Computed values

C on O's site with added F near the interface of amorphous Al2O3 on amorphous InGaZnO4, 6.3 Å into the amorphous InGaZnO4 from interface 2
functional: HSE06 hybrid DFT
remark: one site in one model; includes a wider rearrangement of the stack; an unsure charge correction; not checked against measurements
energy to release F to an interstitial site 6.3 Å into amorphous InGaZnO₄, Fermi level at the VBM of amorphous InGaZnO₄: 1.63 eV
F dissociation energy to interstitial F 6.3 Å into a-InGaZnO₄, EF at mid-gap of a-InGaZnO₄: 2.94 eV
binding energy of F relative to interstitial F at 6.3 Å into the amorphous InGaZnO₄, positive for bound, EF at the a-InGaZnO₄ CBM: 2.94 eV